With r²SCAN, we obtain for CoAgAl2 (P4/mmm) a resistivity–mean free path product along the worst axis of 19.7 ×10⁻¹⁶ Ω m².